Computed values

monoclinic Nb2 O8 Pu1 (C2/m) was studied in r2SCAN, where its energy above hull equals 23 meV/atom, its cohesive energy equals 6.32 eV/atom, its density equals 6.73 g/cm³ and its formation energy with spin-orbit coupling equals -2.823 eV/atom.